Simulation summary

HISS + transition-state theory with a kT/h prefactor predicts that a Si DB (SiO2≡Si•) near the SiO2/strained Si0.75Ge0.25(110) interface (Si0.75Ge0.25 lattice-matched to Si) (1.4 Å into the amorphous SiO2 from interface 1, total charge 0, reaction: Si-H + HF → Si-F + H2) (remark: one path at one site in one model; not checked against measurements) has a log10 of the ZPE-corrected forward rate constant in s⁻¹ at 125 °C of -6.4 and a log10 of the ZPE-corrected forward rate constant in s⁻¹ at 400 °C of 1.7.
LC-ωPBE + transition-state theory with a kT/h prefactor predicts that a germanium dangling bond back-bonded to three germanium atoms near the interface of GeO2 with Ge(001) (1.5 Å into the Ge from interface 2, total charge 0, reaction: Ge• + H2 → Ge-H + H) (remark: one path at one site in one model; the released atom ends up bonded, not free; the reactants have a lower arrangement; not checked against measurements) has a log10 of the ZPE-corrected forward rate constant in s⁻¹ at 125 °C of 0.3 and a log10 of the ZPE-corrected forward rate constant in s⁻¹ at 400 °C of 5.7.
r²SCAN + transition-state theory with a kT/h prefactor predicts that an N vacancy near the Si3N4/polar-GaN interfaces (1.8 Å into the amorphous Si3N4 from interface 2, the N face, (000-1), of GaN against Si3N4, total charge +2, reaction: H in the N vacancy → the vacancy + H on a nearby anion) (remark: one path at one site in one model; not checked against measurements) has a log10 of the ZPE-corrected forward rate constant in s⁻¹ at 125 °C of -24.8, a log10 of the ZPE-corrected forward rate constant in s⁻¹ at 400 °C of -9.1, a log10 k_−1 (k_−1 in s⁻¹, reverse step, ZPE-corrected) at 125 °C of -0.3 and a log10 k_−1 (k_−1 in s⁻¹, reverse step, ZPE-corrected) at 400 °C of 5.3.
HISS + transition-state theory with a kT/h prefactor gives host-network oxygen near the interface of a-InGa3Zn2O8 covered by a-Al2O3 (1.9 Å into the amorphous Al2O3 from interface 1, total charge +1, reaction: O-H → H on another O, sought towards the channel's middle) (remark: one path at one site in one model; may include a change elsewhere in the stack; not checked against measurements) a log10 of the ZPE-corrected forward rate constant in s⁻¹ at 125 °C of 0.8, a log10 of the ZPE-corrected forward rate constant in s⁻¹ at 400 °C of 6.0, a log10 k_−1 (k_−1 in s⁻¹, reverse step, ZPE-corrected) at 125 °C of 5.8 and a log10 k_−1 (k_−1 in s⁻¹, reverse step, ZPE-corrected) at 400 °C of 9.0.
r²SCAN + transition-state theory with a kT/h prefactor gives oxygen vacancy near the a-HfO2/a-In2O3 interface (0.6 Å into the amorphous In2O3 from interface 1, total charge 0, reaction: the O vacancy + H2 → 2 H on its cations) (remark: one path at one site in one model; not checked against measurements) a log10 of the ZPE-corrected forward rate constant in s⁻¹ at 125 °C of 0.5, a log10 of the ZPE-corrected forward rate constant in s⁻¹ at 400 °C of 5.8, a log10 k_−1 (k_−1 in s⁻¹, reverse step, ZPE-corrected) at 125 °C of 1.0 and a log10 k_−1 (k_−1 in s⁻¹, reverse step, ZPE-corrected) at 400 °C of 6.1.
r²SCAN + transition-state theory with a kT/h prefactor gives a dangling bond of Si3≡C• type near the SiO2 interface with both polar faces of 4H-SiC (model 4) (0.8 Å into the 4H-SiC from interface 2, the C face, (000-1), of 4H-SiC against SiO2, total charge 0, reaction: C• + H2 → C-H + H) (remark: one path at one site in one model; the same calculation in HSE06 missed its lab check) a log10 of the ZPE-corrected forward rate constant in s⁻¹ at 125 °C of 9.3, a log10 of the ZPE-corrected forward rate constant in s⁻¹ at 400 °C of 11.0, a log10 k_−1 (k_−1 in s⁻¹, reverse step, ZPE-corrected) at 125 °C of 10.3 and a log10 k_−1 (k_−1 in s⁻¹, reverse step, ZPE-corrected) at 400 °C of 11.6.
HISS + transition-state theory with a kT/h prefactor predicts that host-network oxygen near the interface of a-InGaZnO4 covered by a-HfO2 (5.6 Å into the amorphous HfO2 from interface 2, total charge +1, reaction: among the atoms of O-H, a step that breaks O-H and forms Zn-O, Hf-O, Hf-H and O-H) (remark: one path at one site in one model; a more direct path may be much lower; not checked against measurements) has a log10 of the ZPE-corrected forward rate constant in s⁻¹ at 125 °C of -1.4, a log10 of the ZPE-corrected forward rate constant in s⁻¹ at 400 °C of 4.7, a log10 k_−1 (k_−1 in s⁻¹, reverse step, ZPE-corrected) at 125 °C of -6.7 and a log10 k_−1 (k_−1 in s⁻¹, reverse step, ZPE-corrected) at 400 °C of 1.5.
r²SCAN+rVV10 + transition-state theory with a kT/h prefactor predicts that host Ga-O bond close to the interface of an amorphous HfO2 film on amorphous InGa3Zn2O8 (2.2 Å into the amorphous InGa3Zn2O8 from interface 1, total charge 0, reaction: Ga-O + NH3 → Ga-NH2 + H-O) (remark: one path at one site in one model; more than one step, with one saddle converged; not checked against measurements) has a log10 of the ZPE-corrected forward rate constant in s⁻¹ at 125 °C of 0.3 and a log10 of the ZPE-corrected forward rate constant in s⁻¹ at 400 °C of 5.7.